At the r2SCAN+rVV10 level, the reaction SiH2(g) → SiH2* (addition to dangling bonds; the Si atom bridges the two sites) at two neighbouring atoms of a step's edge (bare C and bare C) on otherwise H-covered 4H-SiC(0001) with bilayer steps (2.62 nm² cell) (remark: a structure isn't fully relaxed; one of the step's bonds has already formed) shows a ΔZPE_ads before reaction of 0.21 eV.
According to r2SCAN+rVV10, the etch step (*Si)2(*SiH)GeH + H2O2(g) → (*Si)(*SiH)GeH(OH) + *Si(OH) (H2O2 breaking the Ge-Si back bond; Ge in place of the reacting Si atom) on H-terminated Si(100)-(2×1), one H per dimer atom (1.18 nm² cell) has a zero-point energy correction to the pre-reaction adsorption energy of 0.04 eV and a ZPE(product) − ZPE(separated reactants) of 0.05 eV.
According to r2SCAN+rVV10, the reaction O-H* + SiMe2(NMe2)2 → O-SiMe2(NMe2)* + HNMe2 (first ligand exchange) on a-SiO2 with 4.1 OH/nm² (1.45 nm² cell) (remark: one patch of a glass that a learned potential made) has a ΔZPE_ads before reaction of 0.00 eV.
According to r2SCAN+rVV10, the etch step HBr(g) → Br (on 1 Al) + H (on 1 O) (HBr splitting its H-Br bond, starting over Al and O) on bare amorphous Al2O3 (1.11 nm² cell) (remark: one patch of a glass that a learned potential made) has a ZPE correction to E_ads (before reaction) of 0.05 eV and a ZPE(product) − ZPE(separated reactants) of 0.15 eV.
According to r2SCAN+rVV10, the ligand transfer F* + Al(C2H5)3 → C2H5* + AlF(C2H5)2, which hands C2H5 to a top Ga atom (originally bonded to 3 F and 2 O) on fluorinated β-Ga2O3(010) with 11.6 F/nm² (1.37 nm² cell) (remark: a ligand has nearly transferred in the adsorbed state; the surface is metastable, as it has a lower form) has a zero-point energy correction to the pre-reaction adsorption energy of 0.02 eV.
At the r2SCAN+rVV10 level, the reaction HfCl4 → HfCl3* + Cl* (dissociative adsorption) on bare AlN(10-10) facet (0.93 nm² cell) shows a ΔZPE_ads before reaction of 0.03 eV.
According to r2SCAN+rVV10, the reaction O-H* + AlCl3 → O-AlCl2* + HCl (first ligand exchange) on hydroxylated hexagonal La2O3(0001), with 10.0 OH per nm² (1.20 nm² cell) has a ΔZPE_ads before reaction of 0.07 eV and a ΔE_ZPE of the overall reaction, from separated reactants to separated products of -0.08 eV.
According to r2SCAN+rVV10, the reaction B2H6(g) → BH3* + BH3(g) (dissociative adsorption) at the two atoms of one dimer (bare Si and bare Si) on otherwise H-covered Si(001)-2×1, with one Ga atom just under the site (2.36 nm² cell) has a ΔZPE_ads before reaction of 0.02 eV and a ΔE_ZPE of the overall reaction, from separated reactants to separated products of -0.25 eV.
According to r2SCAN+rVV10, the ligand transfer F* + SiCl2(CH3)2 → Cl* + SiFCl(CH3)2, which hands Cl to a top Y atom (originally bonded to 8 F) on YF3(010) (1.66 nm² cell) has a zero-point energy correction to the pre-reaction adsorption energy of 0.02 eV and a zero-point contribution to the reaction energy with reactants and products both at infinite separation of 0.01 eV.
At the r2SCAN+rVV10 level, the reaction MoO2Cl2 → MoOCl2* + O* (dissociative adsorption) on Ru(0001) clean surface (1.01 nm² cell) shows a ΔZPE_ads before reaction of 0.00 eV.
According to r2SCAN+rVV10, the etch step SF6(g) → 2 F (each on 1 Si) + SF4 (on 1 Ni), where the SF4 is held only through its F, with no bond from its S to the surface (SF6 breaking its S-F bond) on bare NiSi(010), in the setting Pnma, whose b is the shortest axis (1.13 nm² cell) (remark: the surface is metastable, as it has a lower form) has a zero-point energy correction to the pre-reaction adsorption energy of 0 eV and a ZPE(product) − ZPE(separated reactants) of -0.11 eV.
According to r2SCAN+rVV10, the reaction Ga(CH3)3(g) → Ga(CH3)2* + CH3* (dissociative adsorption; Ga(CH3)2 goes to the N atom and CH3 to the Ga atom) at two bonded surface atoms (bare Ga and bare N) on GaN(10-10) surface without adsorbates (1.32 nm² cell) has a ΔZPE_ads before reaction of 0.04 eV and a ZPE contribution to the overall reaction energy, from the separated reactants to the product of 0.07 eV.
According to r2SCAN+rVV10, the etch step (*N)2(*NH)SiF + HF(g) → (*N)(*NH)SiF2 + *NH (HF breaking the Si-N back bond (to *N)) on β-Si3N4(0001) with 6.0 OH and 6.0 NH per nm² (1.50 nm² cell) (remark: the surface is metastable, as it has a lower form) has a ZPE correction to E_ads (before reaction) of 0.08 eV and a ZPE(product) − ZPE(separated reactants) of 0.11 eV.